First-principles data

WC run on Cu2HgBr2I2 [P1] finished: bulk modulus = 20 GPa
PBEsol run on BaIn2AgZn [I4mm] finished: bulk modulus = 50 GPa
PBEsol run on Mg3Cd3S4Se2 [P4mm] finished: bulk modulus = 76 GPa
PBEsol run on CsRb3TeSe [I212121] finished: bulk modulus = 13 GPa
PET-MAD-S 1.6+D3(BJ) (machine-learned potential) run on MgCdZn2Se4 [I-42m] finished: bulk modulus = 56 GPa
MACE-MPA-0 (machine-learned potential) run on Co7Au [Fm-3m] finished: bulk modulus = 191 GPa
EAM (force field) run on ZrPd2Au [I4/mmm] finished: bulk modulus = 155 GPa
Stillinger-Weber (force field) run on Zn8S5Te3 [P3m1] finished: bulk modulus = 105 GPa
PBEsol run on ScTi5Ru2Al4 [I4mm] finished: bulk modulus = 134 GPa
MACE-MPA-0 (machine-learned potential) run on BaPt3 [R-3m] finished: bulk modulus = 80 GPa
PBEsol run on CdHg2Se2Te [Cmc21] finished: bulk modulus = 47 GPa
PBEsol run on BaCdO2 [R-3m] finished: bulk modulus = 100 GPa
PET-MAD-S 1.6 (machine-learned potential) run on MgHg3SeTe3 [R3m] finished: bulk modulus = 40 GPa
PBEsol run on Sc3Si5 [P-62m] finished: bulk modulus = 108 GPa
PBEsol run on LiNbRhIn [F-43m] finished: bulk modulus = 153 GPa
PBEsol run on VRu3B [Pm-3m] finished: bulk modulus = 278 GPa
MACE-MPA-0 (machine-learned potential) run on ZrSn2 [Cmcm] finished: bulk modulus = 95 GPa
MACE-MPA-0 (machine-learned potential) run on Sc4Nb3VSi4 [I-42m] (remark: doubtful: the cell is unstable against strain in DFT) finished: bulk modulus = 121 GPa
PET-MAD-S 1.6 (machine-learned potential) run on ScZrN [P-6m2] finished: bulk modulus = 121 GPa
SevenNet-l3i5 (machine-learned potential) run on LaCuO2 [P63/mmc] finished: bulk modulus = 106 GPa [experiment: LaCuO2 (delafossite, rhombohedral, R-3m): bulk modulus = 154 GPa (powder, high-pressure XRD)]
MACE-MPA-0+D3(BJ) (machine-learned potential) run on Mg2GeSiN4 [I-4] finished: bulk modulus = 166 GPa
HSE06+D3(BJ) run on InGaS2Se [Cmc21] finished: bulk modulus = 45 GPa
PBEsol run on YIn2AlN4 [Cmmm] finished: bulk modulus = 189 GPa
HSE12 run on Sr2PdPt [R3m] finished: bulk modulus = 25 GPa